DFT results

conversion of the ring substituent C(C)(CH₂) to C(C)(CH) in adsorbed cyclo[C(C(C)(CH₂))CHCHC(CH₂)CHCH] by O*, with formation of OH*, on Ru(0001) by optB88-vdW//rev-vdW-DF2 (remark: the same calculation in rev-vdW-DF2 missed its lab check) → E_TS − E_IS, with the reactants adsorbed separately as the initial state 1.80 eV
the reaction RhCl(PF3)2* + B* → Rh(PF3)2* + BCl* on Rh(211) by r2SCAN+rVV10//rev-vdW-DF2 (remark: the same calculation in rev-vdW-DF2 missed its lab check; a bond is so stretched that an adsorbate may be little more than its pieces; the barrier may be far too high, as the path may not begin at the reactant's lowest pose; the path may not begin at the reactant's pose; the slab's lower magnetic state isn't used) → E_TS − E_IS, with the reactants adsorbed separately as the initial state 1.63 eV